Calculated properties

Within HSE06, CdInAlTe4 (I-4) is found to have a theoretical min. direct gap of 2.18 eV, a calculated density of 5.27 g/cm3 and a signed distance to the hull of all other phases (positive above) of -1 meV atom⁻¹.